a-In–Ga–Zn–O with cation ratio In:Ga:Zn = 1:2:1, O atom (bonded to 2 In and 2 Ga; 2.99 Å from the defect) at an O vacancy holding two H (charge 0; as two H on metals; the missing O was bonded to 1 In, 1 Ga and 1 Zn; nearest metals Zn at 1.8 Å, Ga at 2.1 Å, In at 2.6 Å, Ga at 3.1 Å and Ga at 3.2 Å) | r²SCAN (remark: such values missed their lab check; a learned potential made the glass) | quadrupole coupling C_Q of ¹⁷O 2.63 MHz | field-gradient asymmetry η 0.56
bare Ru(10-10), ordered monolayer of the phosphonic acid C4H11O3P (R-PO(OH)2 → RPO3H* + ½ H2, R = butyl), 3.49 molecules per nm², 2 per cell | r2SCAN+rVV10 on rev-vdW-DF2 geometries (remark: not checked against measurements) | reaction energy per molecule (from the uncoated surface and the gas, negative if favourable) -2.80 eV | work function of the uncoated surface 4.83 eV
reaction Rh(cod)(Cp)* → Rh(Cp)* + cod* on Rh(211) precovered with 7.9 O per nm², 1.78 nm² cell, cod: 1,5-cyclooctadiene | rev-vdW-DF2 (remark: DFT didn't follow the whole path) | Rh-C distance in the transition state (breaking bond) 3.11 Å | magnitude of the transition state's imaginary frequency (rigid slab) 65 cm-1 | net Bader charge on the adsorbate in the transition state 0.89 e | zero-point correction to the forward barrier 0.06 eV
amorphous HfO2 with 6.7 OH per nm², Si atom (bonded to 3 Cl and Si) of intact adsorbed Si2Cl6, coverage 0.84 per nm² | r2SCAN ΔSCF on r2SCAN+rVV10 geometries (remark: its lab check passed, but had no case like this; one small patch, and a learned potential made the glass; at best metastable, as a reacted form is lower) | core-level Si 2p3/2 binding energy (from the vacuum level of the adsorbate-free surface, calibrated to one measured line) 106.48 eV
lone hafnium atom on a free-standing one-layer 1T-HfSe₂ membrane with one missing Se atom in the top face | RPBE on r2SCAN+rVV10 geometries (remark: not checked against measurements; may not be converged; a trap on the path costs more to leave) | barrier to pass through the sheet from where it lands (from above) 1.62 eV | barrier to pass through the sheet from where it lands (from below) 1.66 eV
β-Si3N4(0001) with 6.0 NH2 and 6.0 NH per nm², reaction N-Ta(NH2)2(NMe2)2* + NH3 → N-Ta(NH2)3(NMe2)* + HNMe2 (co-reactant's ligand exchange; following N-H* + Ta(NMe2)5 → N-Ta(NMe2)4* + HNMe2 and then N-Ta(NMe2)4* + NH3 → N-Ta(NH2)(NMe2)3* + HNMe2 and then N-Ta(NH2)(NMe2)3* + NH3 → N-Ta(NH2)2(NMe2)2* + HNMe2; the grafted Ta is bonded to one NH of the surface), 1.50 nm² cell | r2SCAN+rVV10 | length of the new Ta-N bond in the product 2.01 Å
wurtzite-type Zn₀.₆₇Mg₀.₃₃O(0001) capacitor with N-terminated VN(111) electrodes at zero bias, abrupt-interface single-domain slab with 8 cation planes, minority cations forming ordered zigzag chains, film lattice imposed in plane on NaCl-structure VN, polarization directed toward higher plane numbers | r2SCAN+rVV10 (remark: not checked against measurements; an electrode reconstructed) | out-of-plane polar cation-anion offset in cation plane 1 0.57 Å | out-of-plane polar cation-anion offset in cation plane 2 0.61 Å | out-of-plane polar cation-anion offset in cation plane 3 0.62 Å | out-of-plane polar cation-anion offset in cation plane 4 0.62 Å | out-of-plane polar cation-anion offset in cation plane 5 0.62 Å | out-of-plane polar cation-anion offset in cation plane 6 0.62 Å
fully H-covered Si(110) surface (one terminal H per first-layer Si), band of the bend of SiH bonded to three Si (24 modes per cell), slab model with a cell area of 1.3 nm² | r2SCAN+rVV10 (remark: not checked against measurements) | infrared intensity (per cell, field normal to the surface) 14 km/mol